First-principles data

formula  system  theory  result
first transition state in the aqueous oxidation of the Si-Ge bond of Si(OH)3-GeH3 (a cluster model of SiGe) by H2O2 with F⁻  3 further explicit waters, etchant at 1 mol/L, its parts already together, multistep oxidation; at this point: Si-F forms  ωB97M-V/SMD//B3LYP-D4  Wiberg bond index (WBI) for the Si-Ge bond to the departing group 0.88; intrinsic atomic orbital (IAO) charge on the Si center 1.56 e; IAO-derived partial atomic charge on the Ge being displaced 0.14 e; bond order (Wiberg) of the nascent Si–F bond 0.19
first intermediate in the aqueous cleavage of the Si-Ge bond of SiH2(OH)-GeH3 (a cluster model of SiGe) by F⁻ with NH4⁺  3 further explicit waters, etchant at 1 mol/L, its parts already together, associative path; at this point: adduct  ωB97M-V/SMD//B3LYP-D4  Wiberg bond index (WBI) for the Si-Ge bond to the departing group 0.92; intrinsic atomic orbital (IAO) charge on the Si center 0.96 e; IAO-derived partial atomic charge on the Ge being displaced 0.12 e; Wiberg index of the Si–F bond just formed 0.35